When an O vacancy with added H near the SiO$_{2}$/GaN(1$\bar{1}$00) interface (depth in a-SiO$_{2}$ = 0.7 Å, relative to interface 1) is calculated with HSE06 hybrid DFT (remark: one site in one model; shallow levels aren't counted; the passivant doesn't stay bonded at the defect), the stable charge with the Fermi level at the VBM of GaN is 3 e and the stable charge with the Fermi level at the CBM of GaN is 1 e.
When nitrogen vacancy near the HfO$_{2}$/GaN(0001) interface (1.5 Å into the GaN from interface 1 (Ga-face (0001) GaN against HfO$_{2}$), site bonded to 4 Ga) is calculated with r2SCAN meta-GGA (remark: one site in one model; shallow levels aren't counted; the defect moves or rebonds away from this site; includes a wider rearrangement of the stack), the stable charge with the Fermi level at the VBM of GaN is 3 e and the stable charge with the Fermi level at the CBM of GaN is 1 e.
We ran HISS on an N vacancy with added H near the Al$_{2}$O$_{3}$/GaN(0001) interface (depth 6.2 Å in the GaN, N-polar (000$\bar{1}$) face against Al$_{2}$O$_{3}$, interface 2) (remark: one site in one model; shallow levels aren't counted; the passivant doesn't stay bonded at the defect) and found that its stable charge with the Fermi level at the VBM of GaN is 2 e and its stable charge with the Fermi level at the CBM of GaN is 0.00 e.
When an N vacancy near the interface of Si3N4 on GaN(1-100) (6.3 Å into the GaN from interface 2, at a site bonded to 4 Ga) is calculated with HISS (remark: one site in one model; shallow levels aren't counted), the stable charge with the Fermi level at the VBM of GaN is 1 e and the stable charge with the Fermi level at the CBM of GaN is -1 e.